Computed values

Compound, Space group, System, Method, Remark, Result
am-Al2O3 with a surface OH concentration of 7.2 per nm², -, "C atom (bonded to 2 H, C and S) of intact adsorbed EtSH, surface coverage 0.90 nm⁻²", r2SCAN ΔSCF on r2SCAN+rVV10 geometries, "its lab check passed, but had no case like this; one small patch, and a learned potential made the glass; the surface is metastable, as it has a lower form", BE(C 1s) relative to E_vac of the surface prior to adsorption (single-line experimental calibration) 291.27 eV
uncharged 180° domain wall in an NbOI2-type monolayer of NbOCl2, -, "at +2% strain along the metal-oxygen chain axis with the other axis held, started within a pair of chains, two walls per 2 cells", LDA, "not checked against measurements; the wall may be at a saddle, and functionals differ widely", domain wall formation energy (< 0 when stripe domains are lower in energy) 0.97 meV/Å; max. polar off-centering between DWs divided by the monodomain value 0.98
Si(001) surface with a 2×1 surface unit cell and H termination, -, "reaction SiHSiH3(g) + H* → SiH2(SiH3)* (insertion in a surface bond) at a surface Si atom, A = 2.36 nm² per surface cell", r2SCAN+rVV10, a structure isn't fully relaxed, "ZPE correction to the reaction energy, separated reactants → product 0.12 eV"
gas-phase dissociative ionization e⁻ + SbH2(NMe2) → SbH(NMe2) + H⁺ + 2 e⁻, -, -, PBE0-D3(BJ)//ωB97X-D3(BJ), not checked against measurements, thermodynamic threshold energy at 0 K 16.17 eV
H-elimination step cyclo[CCCH2CH2CCHCH2CH2]* → cyclo[CCCH2CH2CHCCH2CH]* + H* on an Ir(211) slab, -, -, r2SCAN+rVV10//rev-vdW-DF2, the same calculation in rev-vdW-DF2 missed its lab check, transition-state energy relative to the adsorbed reactant 0.73 eV
gaseous RhOF2⁺, -, "singlet, cation of: difluorooxorhodium", ωB97X-D3(BJ), a ground state's spin is unsure, stockholder (Hirshfeld) charge on Rh 1.14 e; stockholder (Hirshfeld) charge on O 0.07 e; partial charge per F atom (Hirshfeld) -0.10 e
O vacancy in low-density a-InGaZnO4 (density 4.75 g/cm³), -, "number of atoms: 168, sample index: 8", HISS + transition-state theory with r2SCAN prefactors, a learned potential made the glass; not checked against measurements; the highest saddle's energy is only estimated; corrected for the glass's own relaxation; a lower path may be missing, "activation energy of diffusion for the defect in the +2 charge state, 100–400 °C 1.68 eV; log10 D0 (cm²/s), q = +2, 100–400 °C -2.3"
GaN, -, "F at an interstitial site adjacent to F at an interstitial site, most stable configuration of each charge state", HSE06, not checked against measurements, "relaxation volume at charge -1, Fermi level at the top of the valence band 16.1 Å³; relaxation volume ΔV_rel of the -1 charge state, Fermi energy at the conduction band edge 10.0 Å³; dE_f/dε_∥ ((001) biaxial strain, tension positive, charge state -1, EF = E_VBM) -131 meV/%; lowest slope of formation energy vs. tensile strain among defect orientations, uniaxial stress along [100], charge -1, Fermi level at the valence band maximum -50 meV/%; strain coefficient of the formation energy (tension positive) for uniaxial loading along [100] with free lateral relaxation, most positive over orientations, charge -1, Fermi level at EV -33 meV/%"
reaction Ru(C6H6)(chd)* → Ru(cyclo[CCHCHCHCHCH])(chd)* + H* on Ru(0001) precovered with 5.0 O per nm², -, "1.59 nm² cell, chd: 1,3-cyclohexadiene", rev-vdW-DF2, this method missed its lab check on clean surfaces' barriers; any barrier to entering the layer is left out, transition-state energy referenced to the vapour-phase reactant -1.07 eV
PbS, Fm-3m, shear displacement of 1/6[-1-12] across the (111) slip plane, HSE06 on r2SCAN geometries, "not checked against measurements; the crystal is soft or unstable, so it depends on the cell's height", "unstable stacking fault energy γ_usf with relaxation only normal to the slip plane 322 mJ/m²; generalized stacking fault energy (GSFE) at the end of the slip path, relaxed only normal to the fault plane 313 mJ/m²"
third transition state in the aqueous cleavage of the Si-N bond of Si(NH2)2(OH)-NHSiH3 (a cluster model of silicon nitride) by acid hydrolysis with H3O⁺, -, "3 further explicit waters, etchant at 1 mol/L, associative path; at this point: Si-O forms", B3LYP-D4/C-PCM, -, length of the Si–N bond to the leaving group 1.744 angstrom; magnitude of the imaginary vibrational frequency 97 cm-1; internuclear distance of the nascent Si–O bond 2.413 angstrom; angle between the forming bond and the leaving-group bond 170 degrees
the reaction N(CH3)2* → CH3NCH2* + H* on Al-terminated γ-TiAl(110), -, -, harmonic transition-state theory on RPBE//rev-vdW-DF2, -, "200 °C forward rate constant, log10(k/s⁻¹) -0.4; 300 °C forward rate constant, log10(k/s⁻¹) 1.9; 400 °C forward rate constant, log10(k/s⁻¹) 3.6; log10 kb (s⁻¹ per site, unit coverages) at 300 °C 5.6"
"fluorinated monoclinic ZrO2(-111), with 18.0 F per nm²", -, "ligand transfer F* + Ga(NMe2)3 → NMe2* + GaF(NMe2)2, which hands NMe2 to a top Zr atom (originally bonded to 5 F and 3 O), 1.33 nm² cell", r2SCAN+rVV10, "the starting site has a lower form; the surface is metastable, as it has a lower form", "ZPE correction to Ea (from the adsorbed state) -0.04 eV; ΔZPE‡ (separated reactants → TS) 0.04 eV; ΔZPE of adsorption before reaction 0.08 eV; zero-point correction to ΔEr, non-interacting reactants to non-interacting products 0.01 eV"
(101) surface of α-cristobalite SiO2 with 4.9 Q³ silanols/nm², -, "band of the antisymmetric Si-C stretch of CH3 bonded to Si (mixed with the rock of CH3 bonded to Si; skeletal bend at Si bonded to two C, N and O; one mode per cell) at the reacting site after the step O-H* + SiMe2(NMe2)2 → O-SiMe2(NMe2)* + HNMe2, in-plane cell area of 1.6 nm²", PBEsol, not checked against measurements; the product may have lower forms, out-of-plane IR intensity per cell 6.2 km/mol
hydroxylated (-111) surface of monoclinic HfO2 with 2.3 terminal OH/nm² and 2.3 bridging OH/nm², -, "band of the bend of OH bonded to two Hf (the higher in wavenumber of 2 such; one mode per cell) at the reacting site before the step O-H* + SiMe2(NMe2)2 → O-SiMe2(NMe2)* + HNMe2, in-plane cell area of 1.3 nm²", r2SCAN+rVV10, such values missed their lab check in r2SCAN+rVV10, ω_harm 1088 cm-1; harmonic frequency with H replaced by D 789 cm-1
second transition state in the aqueous cleavage of the Si-N bond of Si(NH2)(OH)2-NHSiH3 (a cluster model of silicon nitride) by F⁻, -, "3 further explicit waters, etchant at 1 mol/L, associative path; at this point: H transfer", ωB97M-V/SMD//B3LYP-D4, -, WBI of the Si–N bond to the leaving group 0.49; intrinsic atomic orbital partial charge on the central silicon atom 1.83 e; q_IAO(leaving N) -1.04 e